Simulation summary

Q: What does r2SCAN meta-GGA give for wurtzite-structure GaN with 12.5% of its cation sites occupied by Sc (stress-free, single Ga42Sc6N48 special quasirandom structure, collective polarization reversal through the hexagonal-BN-like intermediate) (remark: not checked against measurements)?
A: The switching barrier is 381.7 meV per formula unit and the energy of the reversed state relative to the start, with the dopants left in place is 0.7 meV per formula unit.

Q: What does r2SCAN meta-GGA give for the Ta-terminated rock-salt TaN(111) / Al-terminated θ-CuAl2(110) junction (stacking from bottom to top, 7:3 coincidence cell, strain ≤ 1.6%, close-packed rows rotated by 17° from one crystal to the next) (remark: this method missed its lab check; an idealized interface; a lower structure may exist)?
A: The work of adhesion (between the lower TaN and the upper CuAl2) is 3.50 J/m².